{"compound": "hexagonal Ga₃Tb", "space_group": "P6₃/mmc", "method": "DFT-r2SCAN", "per cent change in a-axis length for a unit-cell volume change of 1 per cent": 0.37, "percentage lattice strain Δc/c at 1% volume dilatation": 0.26}
{"compound": "tetragonal ZnMgSe₂", "space_group": "P-4m2", "method": "r²SCAN+rVV10", "αV/3 at 300 K [×10⁻⁶ K⁻¹]": 6.2, "mean coefficient of linear thermal expansion from 300 to 1000 K [×10⁻⁶ K⁻¹]": 6.9, "mean linear CTE at 300 K (full QHA) [×10⁻⁶ K⁻¹]": 6.4, "Gruneisen constant at 300 K": 0.68, "(∂P/∂T)_V at 300 K [MPa/K]": 1.1, "zero-point lattice expansion ΔV/V [% of volume]": 0.44}